* S⁻ formation from gas-phase PS by electron attachment with loss of atomic P: r2SCAN-D4//ωB97X-D3(BJ) (remark: not checked against measurements) thermochemical threshold energy at 0 K 2.42 eV
* monoclinic Ga₂O₃, silicon-vacancy pair (Si(Ga)–Va(Ga)), charge -1, spin 1/2, on the Ga site with 4 O at a mean 1.84 Å and the Ga site with 4 O at a mean 1.84 Å, about Cs symmetry, nucleus: Ga with 6 O at 1.91 to 2.12 Å, 2.01 Å from the atom with the most spin: HSE06 (remark: this charge is never the stable one) quadrupole coupling eQVzz/h of ⁶⁹Ga 11.4 MHz, field-gradient asymmetry η 0.61, net spin on the atom (in its Voronoi cell) -0.007 electrons, net s spin on the atom (in its PAW sphere) -0.005 electrons, net p spin on the atom (in its PAW sphere) -0.006 electrons, net d spin on the atom (in its PAW sphere) 0.001 electrons
* ScAlGe [Cmcm], r2SCAN structure, axes a < c < b: HSE06 mean Fermi velocity 7.64 ×10⁵ m/s
* beta-Si3N4 [P63/m], C on N's site next to interstitial H, in its lowest form at each charge: HSE06 (remark: the pair may not be bound; a charge isn't stable at this strain; not checked against measurements) change in formation energy at -2% biaxial strain in the (001) plane (charge +2, Fermi level at the valence band top) 596 meV
* aqueous reaction Si(OH)₃-NHSiH₃ + OH⁻ (Si–N scission, SiN_x cluster model), 3 further explicit waters, etchant at 1 mol/L, associative path: ωB97M-V/SMD//B3LYP-D4 (remark: this method missed its lab check; the change with temperature is unreliable; ωB97M-V's Si-N barriers are far below those from measured etch rates) Gibbs energy barrier at 80 °C (largest rise from the reactants or any minimum reached first) 58.8 kJ/mol, log10 of the Eyring rate per bond in s⁻¹ (80 °C, 1 mol/L of etchant) 4.2
* B-Ta₂O₅ [C2/c], chromium substitutional on tantalum: HSE06 distance from the Cr atom to its nearest neighbour, O (charge +1) 1.56 Å, displacement of the Cr atom from the lattice site (charge +1) 0.09 Å, distance from the Cr atom to its nearest neighbour, O (charge 0) 1.56 Å, displacement of the Cr atom from the lattice site (charge 0) 0.08 Å, distance from the Cr atom to its nearest neighbour, O (charge -1) 1.71 Å, displacement of the Cr atom from the lattice site (charge -1) 0.12 Å
* HfZrO₄ [Pc], oxygen divacancy (Va(O)–Va(O)), an ordered alloy, in its lowest form at each charge: DD-r2SCAN (remark: not checked against measurements) relaxation volume (charge 0) -3.8 Å³, slope of the formation energy with tensile biaxial strain in the (001) plane (charge 0) 14 meV/%, slope of the formation energy with tensile strain under uniaxial stress along [100] (charge 0) 11 meV/%
* a-SiO₂-coated a-InGaZnO₄, O atom (bonded to 3 Si at 1.76 to 1.81 Å; 4.7 Å from the defect's centre; 5.7 Å into the amorphous SiO2 from the interface) at an O vacancy (charge +2; 3.0 Å into the amorphous SiO2 from the interface) in a stack: PBEsol ΔSCF on HSE06 geometries (remark: atoms' shifts narrowly missed their lab check; one small model of the interface; includes a wider rearrangement of the stack; atoms move off their sites; not converged with the cell's size) core-level O 1s binding-energy shift (relative to the same atom without the defect) 2.87 eV, initial-state part of the O 1s shift (relative to the same atom without the defect) 3.20 eV
* alpha-Al₂O₃ [R3̄c], zinc substitutional on aluminum, in its lowest form at each charge: r²SCAN (remark: the supercell may bias an open shell's anisotropy; not checked against measurements) lowest principal value of the elastic dipole (positive if it expands the crystal) (charge +1, Fermi level at the valence band top) 4.0 eV, middle principal value of the elastic dipole (positive if it expands the crystal) (charge +1, Fermi level at the valence band top) 4.0 eV, highest principal value of the elastic dipole (positive if it expands the crystal) (charge +1, Fermi level at the valence band top) 11.9 eV
* gas-phase reaction Se(NiPr2)2 → Se(NiPr2) + NiPr2: a collision-limit estimate on ωB97M(2)//PBE0-D3(BJ) (remark: not checked against measurements) log10 of an upper bound on the high-pressure rate constant in s⁻¹ (200 °C) 2.9, log10 of an upper bound on the high-pressure rate constant in s⁻¹ (300 °C) 6.0, log10 of an upper bound on the high-pressure rate constant in s⁻¹ (400 °C) 8.2
* bare W(110) surface, reaction WCl5 → WCl4* + Cl* at a full inhibitor layer of aniline (bound by aniline → C6H6N* + ½ H2; 2.0 per nm²), 1.48 nm² cell, gas at 10 Pa: transition-state theory on rev-vdW-DF2//r2SCAN+rVV10 (remark: not checked against measurements; from a constrained structure, not a true saddle; the inhibitors move aside, over an unknown barrier; with estimated vibrations) Arrhenius activation energy of the reaction from the adsorbed state (400 °C) 0.63 eV, log10 of the rate constant of the reaction from the adsorbed state in s⁻¹ (400 °C) 8.5, log10 of the reverse rate constant in s⁻¹ (400 °C) 6.7, log10 of the forward rate per site in s⁻¹, ignoring the reverse reaction (400 °C) 4.0
* self-trapped holes (a peroxide at charge +2) in amorphous In-Ga-Zn oxide (In:Ga:Zn = 4:2:3), on atoms within a few Å of an O site at the top of the valence band, originally bonded to Zn at 1.93 Å, Zn at 2.02 Å, In at 2.06 Å: HSE06 (relaxed in HSE06) (remark: a learned potential made the glass; not checked against measurements, and a related check on crystals missed; one site in one model) effective correlation energy U -0.25 eV